ferroelectric orthorhombic zirconium dioxide, Mn_{Zr} center | DFT-r2SCAN (remark: this charge state isn't settled) | Bader charge on Mn for defect charge state q = +3: 2.13 e | Bader charge on Mn for defect charge state q = +1: 2.01 e
rutile tin dioxide (P4₂/mnm), Mnᵢ center | DFT-r2SCAN | Bader charge on Mn for defect charge state q = +4: 1.95 e | Bader charge on Mn for defect charge state q = +3: 1.75 e | Bader charge on Mn for defect charge state q = +2: 1.47 e
Mn_W–H_ad complex in free-standing monolayer 2H-WSe₂ | DFT-HSE06 (remark: the same atoms are lower as another defect; such sites, shapes and spins missed their lab check) | Bader charge of the Mn atom in charge state -2: 1.08 e | shortest H–Se bond length, charge state -2: 1.49 Å | vertical distance of H above the outermost atomic plane, charge -2: 1.13 Å | Bader charge of the H atom in charge state -2: -0.11 e
monoclinic hafnia (P2₁/c), Mn_{Hf} center | DFT-r2SCAN | Bader charge on Mn for defect charge state q = +1: 2.01 e | Bader charge on Mn for defect charge state q = 0: 2.00 e | Bader charge on Mn for defect charge state q = -1: 1.83 e | Bader charge on Mn for defect charge state q = -2: 1.54 e
ZnInGaO4 (R3m), interstitial Mn | DFT-r2SCAN (remark: the guest may have taken a host atom's site) | Bader charge on Mn for defect charge state q = +4: 1.92 e | Bader charge on Mn for defect charge state q = +3: 1.74 e
wurtzite aluminum nitride (P6₃mc), Mnᵢ center | DFT-r2SCAN | Bader charge on Mn for defect charge state q = +4: 1.48 e | Bader charge on Mn for defect charge state q = +3: 1.17 e | Bader charge on Mn for defect charge state q = +1: 0.34 e | Bader charge on Mn for defect charge state q = -1: -0.76 e
B-tantala, Mn_{Ta} center | DFT-r2SCAN | Bader charge on Mn for defect charge state q = +2: 2.15 e | Bader charge on Mn for defect charge state q = +1: 2.07 e | Bader charge on Mn for defect charge state q = 0: 2.07 e | Bader charge on Mn for defect charge state q = -1: 2.05 e | Bader charge on Mn for defect charge state q = -2: 1.90 e | Bader charge on Mn for defect charge state q = -3: 1.62 e
α-germanium telluride (R3m), Mn_{Ge} center | r2SCAN+rVV10 | Bader charge on Mn for defect charge state q = 0: 0.98 e
S-substitutional Mn in freestanding ML 2H-WS₂ | DFT-HSE06 (remark: such sites, shapes and spins missed their lab check) | Bader charge of the Mn atom in charge state -1: 0.72 e
α-gallium(III) oxide, Mn_{Ga} center | DFT-r2SCAN | Bader charge on Mn for defect charge state q = +3: 2.08 e | Bader charge on Mn for defect charge state q = +2: 2.05 e | Bader charge on Mn for defect charge state q = +1: 2.01 e | Bader charge on Mn for defect charge state q = 0: 1.83 e | Bader charge on Mn for defect charge state q = -1: 1.50 e
alpha-aluminum oxide (R3̄c), Mnᵢ center | DFT-r2SCAN | Bader charge on Mn for defect charge state q = +4: 1.89 e | Bader charge on Mn for defect charge state q = +3: 1.53 e | Bader charge on Mn for defect charge state q = +2: 1.12 e | Bader charge on Mn for defect charge state q = +1: 0.59 e